Cu2NiSnO4 [P2/m], gap: own, wavelength: 248, period: 100, width: 30, height: 150 by Meep, on r2SCAN -> wire grid polarizer contrast ratio at 248 nm 15.4 dB, WGP transmission T (λ = 248 nm) 44 %